First-principles data

r2SCAN with semicore states run on amorphous InGaZnO4 with a low mass density of 4.75 g cm⁻³, 24 Zn atoms, sample 3, generated by quenching, no defect introduced (remark: such values missed their lab check; a learned potential made the glass) finished: absolute zinc-67 quadrupolar coupling C_Q averaged over all zinc atoms = 26.2 MHz, mean absolute ⁶⁷Zn quadrupolar coupling constant C_Q over the 22 sites coordinated by 4 O atoms = 25.8 MHz